Calculated properties

Crystal  Symmetry  Method  Remark  Ni3Rh–Pt3Rh mixing energy (Pm-3m endmembers as reference) [meV per atom]
Ni5PtRh2  I4/mmm  DFT-PBEsol  doubtful: the cell and its end members may not have kept one structure  -8.167